1. clean Cu(111) vs. SiOCH modelled as methylated a-SiO₂ with 2.8 Si-CH₃/nm² and 1.4 OH/nm², initial uptake of bis(cyclopentadienyl)cobalt after the inhibitor (dimethylamino)trimethylsilane (100 Pa; a layer with a one-molecule gap in each cell wherever it stays, which leaves SiOCH with none), precursor pressure at the surface 10 Pa: transition-state theory on optB88-vdW//r2SCAN+rVV10 (no better than guessing on published processes) (remark: r2SCAN+rVV10 missed its lab check on sticking probabilities; first steps on ideal surfaces, not a film's selectivity; one patch of a glass that a learned potential made; the slab may have a lower form; this approach missed its lab check on selectivity; uptake on Cu(111) may be too high) decadic logarithm of the uptake rate ratio r(Cu(111))/r(SiOCH) at 150 °C 6.9, decadic logarithm of the uptake rate ratio r(Cu(111))/r(SiOCH) at 250 °C 4.5, decadic logarithm of the uptake rate ratio r(Cu(111))/r(SiOCH) at 350 °C 3.0